vdW-DF2 gives a neutral native Au interstitial in Rb$_2$KAu$_3$Bi$_2$ (space group R$\bar{3}$m) (32-atom supercell, referenced to the pure elements) (remark: doubtful: it includes the strain energy of another functional's geometry) a ΔE$_f$ of 1.0 eV.
HISS gives the (110) surface plane of L21 YAg$_2$In (film thickness 9.7 Å) (remark: doubtful: it includes the strain energy of another functional's geometry) a surface energy of 1.1 J m-2.
DFT-PBEsol predicts that Co$_2$PdNi$_2$ (space group I4/mmm) has a lowest zone-center optical phonon frequency (negative if imaginary) of 115.4 cm^-1.
DFT (r2SCAN) predicts that a neutral Ge vacancy in ordered Sn$_{0.125}$Ge$_{0.125}$Si$_{0.75}$ (space group Amm2) (64-atom host supercell) has an average outward movement of the atoms coordinating the defect site of -0.223 angstrom and a largest host-atom relaxation distance of 0.517 angstrom.
DFT (LDA) gives MgPd5 (space group R32) a density of states within about 0.4 eV of the Fermi energy of 1.289 states/eV per atom.
DFT (LDA) gives the (11$\bar{2}$0) surface plane of KRhSe$_2$ (space group R3m) (film thickness 9.6 Å) (remark: doubtful: it includes the strain energy of another functional's geometry) a surface energy of 0.8 J m-2.
MGGAC predicts that Li substituting for Pd in Nb2Pd (space group P4/nmm) (1 in 8) has a density of states within about 0.4 eV of the Fermi energy of 0.796 states/eV per atom.
hybrid DFT (HSE06) gives Zr$_3$O$_2$ (space group R$\bar{3}$c) (remark: doubtful: it includes the strain energy of another functional's geometry) a formation enthalpy of -2.2 eV/atom.
r²SCAN+rVV10 predicts that InMn2GaO6 (space group R3) has a calculated largest energy gap near the Fermi level of 0.806 eV and a calculated energy gap between occupied and unoccupied states of 0.470 eV.
PBEsol+D3 gives Ga$_5$AlAs$_2$Sb$_4$ (space group Pm) a calculated energy gap between occupied and unoccupied states of 0.030 eV.
hybrid DFT (HSE06) predicts that the (100) surface plane of Ag$_2$GaBO$_4$ (space group I$\bar{4}$) (film thickness 4.8 Å) has a calculated bandgap of 2.3 eV.
DFT-PBEsol gives Ge incorporated on the Ga sublattice in MoMnGaC (space group P$\bar{3}$m1) (sublattice concentration 1/8) a lattice parameter a of 2.955 angstrom, a c lattice constant of 12.60 angstrom, a mean distance between the dopant and its 12 nearest neighbours of 2.799 angstrom and a relative change in volume per atom of -0.129 %.